Calculations on Nd-doped rutile TiO2 with 2 Nd replacing Ti and 1 O vacancy per 8 formula units (lowest arrangement found, stress-free, space group P1, the ideal rutile cell's axes a ≤ b) with DFT (LDA) (remark: the same calculation in r2SCAN+rVV10 missed its lab check; the rutile cell is partly reconstructed; undoped rutile TiO2 comes out much too soft) yield a soft-mode frequency ω_s in the b direction of 326 cm⁻¹ and a relative weight of the soft mode in the phonon part of the permittivity (E ∥ b) of 0.13.

With DFT-PBEsol, we obtain for Ba-doped rock-salt MgO (4 Ba replacing Mg in 16 formula units) (one quasi-random cell, stress-free, space group P1, pseudocubic axes a ≤ b ≤ c) (remark: the same calculation in r2SCAN+rVV10 missed its lab check; the rock-salt cell is probably only metastable; the rock-salt cell is partly reconstructed) a soft-mode frequency ω_s in the b direction of 188 cm⁻¹, a soft TO mode frequency for E ∥ c of 80 cm⁻¹, a relative contribution of the soft mode to the lattice dielectric constant along a of 0.13 and a relative weight of the soft mode in the phonon part of the permittivity (E ∥ b) of 0.12.